Q: What does r2SCAN ΔSCF on HSE06 geometries give for a Si atom (bonded to 4 Si at 2.33 to 2.35 Å; 2.6 Å from the defect's centre; 6.4 Å into the Si from the other interface) at interstitial H (charge -1; 8.9 Å into the Si from the interface) in a stack of SiO2/Si(001) (remark: atoms' shifts narrowly missed their lab check; one small model of the interface; the frozen core made Si's shifts 12% too large in test molecules)?
A: The XPS binding-energy shift of Si 2p from the same atom's defect-free value is -0.58 eV.

Q: What does PBEsol ΔSCF on HSE06 geometries give for a Si atom (bonded to 4 O at 1.58 to 1.70 Å; 4.7 Å from the defect's centre; 1.0 Å into the amorphous SiO2 from the interface) at an O vacancy with added 2 H (charge +4; 0.4 Å into the amorphous SiO2 from the interface) in a stack of orthorhombic Hf0.5Zr0.5O2(100) film on an amorphous SiO2 substrate (remark: atoms' shifts narrowly missed their lab check; one small model of the interface; the alloy is an ordered stand-in; the passivant doesn't stay bonded at the defect; the frozen core made Si's shifts 12% too large in test molecules)?
A: The Si 2p BE shift (reference: mean peak position inside the amorphous SiO2, defect absent) is 0.83 eV, the initial-state part of ΔEB(Si 2p) w.r.t. the mean EB of interior sites in amorphous SiO2 with the defect absent is 1.26 eV and the final-state shift ΔEFS(Si 2p) vs. the mean line inside a-SiO2 without the defect is -0.43 eV.

Q: What does HSE06 ΔSCF give for a Si atom (bonded to 1 H at 1.48 Å and 3 C at 1.87 to 1.90 Å; bonded to the added H; 0.7 Å into the 4H-SiC from the interface at the Si face (0001) of 4H-SiC) at an O vacancy with added 2 H (charge 0; 1.3 Å into the amorphous SiO2 from the interface at the Si face (0001) of 4H-SiC) in a stack of 4H-SiC with a nitrided SiO2 dielectric on its polar faces (remark: atoms' shifts narrowly missed their lab check; one small model of the interface; the frozen core made Si's shifts 12% too large in test molecules)?
A: The XPS binding-energy shift of Si 2p from the same atom's defect-free value is -0.60 eV.

Q: What does PBEsol ΔSCF on HSE06 geometries give for a Si atom (bonded to 1 H at 1.50 Å and 3 O at 1.61 to 1.63 Å; bonded to the added H; 1.1 Å into the amorphous SiO2 from the interface) at interstitial H (charge -1; 0.5 Å into the amorphous SiO2 from the interface) in a stack of monoclinic HfO2(001) on amorphous SiO2 (remark: atoms' shifts narrowly missed their lab check; one small model of the interface; the frozen core made Si's shifts 12% too large in test molecules)?
A: The XPS binding-energy shift of Si 2p from the same atom's defect-free value is -0.80 eV, the Si 2p initial-state shift referenced to the same atom without the defect is -0.69 eV and the final-state component of the Si 2p CLS vs. the same atom in the defect-free cell is -0.11 eV.

Q: What does PBEsol ΔSCF on r2SCAN geometries give for B on C's site next to Ge on Si's site in 4H-SiC [P63mc] (4H polytype, charge -1, on the C site with 4 Si at 1.89 Å and the Si site with 4 C at 1.89 to 1.90 Å, atom: Si with 1 B at 1.90 Å and 3 C at 1.90 to 1.91 Å, 1.9 Å from the defect) (remark: such values missed their lab check; the frozen core may make Si's shifts 10 to 20% too large)?
A: The ΔEB(Si 2p) relative to the same site in the perfect lattice is -1.12 eV and the Si 2p BE shift referenced to the mean over Si sites in the pristine host is -1.10 eV.

Task: estimate the PBEsol ΔSCF on HSE06 geometries result for a Si atom (bonded to 4 O at 1.57 to 1.70 Å; 3.5 Å from the defect's centre; 0.9 Å into the amorphous Hf0.5Zr0.5O2 from the SiO2/Hf0.5Zr0.5O2 interface nearest the channel's lower face) at an O vacancy (charge +2; 2.3 Å into the amorphous SiO2 from the SiO2/Hf0.5Zr0.5O2 interface nearest the channel's lower face) in a stack of Hf0.5Zr0.5O2/SiO2 on Si(001) (remark: atoms' shifts narrowly missed their lab check; one small model of the interface; includes a wider rearrangement of the stack; atoms move off their sites; a final state kept from drawing electrons into an empty level; the frozen core made Si's shifts 12% too large in test molecules; includes this model's interface dipole).
Answer: Si 2p BE shift (zero at the mean line inside defect-free Si) 3.27 eV, initial-state term of the Si 2p XPS chemical shift, measured from the mean peak position within the Si layer of the defect-free model 1.46 eV and Si 2p BE shift due to core-hole screening, relative to the mean line inside the Si in the absence of the defect 1.81 eV

Q: What does PBEsol ΔSCF on HSE06 geometries give for a Si atom (bonded to 3 Si at 2.33 to 2.34 Å and 1 Ge at 2.38 Å; 2.6 Å from the defect's centre; 0.7 Å into the Si from the interface) at interstitial H (charge -1; 0.5 Å into the Si from the interface) in a stack of coherently strained Si0.5Ge0.5 on (001) silicon (remark: atoms' shifts narrowly missed their lab check; one small model of the interface; the frozen core made Si's shifts 12% too large in test molecules)?
A: The XPS binding-energy shift of Si 2p from the same atom's defect-free value is -0.41 eV, the Si 2p initial-state shift referenced to the same atom without the defect is -0.39 eV and the final-state component of the Si 2p CLS vs. the same atom in the defect-free cell is -0.02 eV.